Simulation summary

1. monoclinic (P21/c) HfO2 with Al on 12.5% of the cation sites and compensating vacancies on 3.12% of the O sites, with the dopants filling adjacent cation planes in turn, normal to the polar phase's a axis, no applied stress or strain, modeled with a Hf₂₈Al₄O₆₂ cell: DFT (LDA) (remark: not checked against measurements) direction-averaged optical permittivity 4.77
2. Hf₀.₅Zr₀.₅O₂:Lu (Pca2₁, 18.8% cation-site substitution, 4.69% of O sites vacant for charge balance), cell and ions relaxed to zero stress, single Hf₁₃Zr₁₃Lu₆O₆₁ SQS cell: DFT-PBEsol (remark: not checked against measurements; the polar phase is strongly distorted) direction-averaged optical permittivity 5.08